Simulation summary

gallium arsenide / HSEsol / calculated smallest direct gap 0.919 eV; vs measured: band gap = 1.35 eV (cubic)
BaPbTiSnO₆ (F4̄3m, No. 216), -1.2% uniaxial strain along [001] / mBJ / calculated smallest direct gap 3.193 eV
YScInN3 (P3m1) / PBE / calculated smallest direct gap 2.052 eV
α-lithium aluminate, +1% biaxial strain in the (11-20) plane / GW (G0W0@PBE) / calculated smallest direct gap 9.554 eV